Task: estimate the PBEsol result for K₂AcSbS₄ [P2/m].
Answer: lowest optical phonon at the zone centre (negative if imaginary) -81.17 cm⁻¹, mean electronic relative permittivity 6.267 and long-wavelength refractive index (mean over directions) 2.503

Task: estimate the N12 result for CdY₂Ag [Fm-3m].
Answer: lowest optical phonon at the zone centre (negative if imaginary) 65.98 cm⁻¹

Q: What does MACE-MPA-0 (machine-learned potential) give for YGa₄AlAs₆ [P3m1]?
A: The lowest optical phonon at the zone centre (negative if imaginary) is 18.54 cm⁻¹.

Task: estimate the r2SCAN result for ZnPbF₆ [R-3] (+2% [1-100] uniaxial strain).
Answer: lowest optical phonon at the zone centre (negative if imaginary) 117.3 cm⁻¹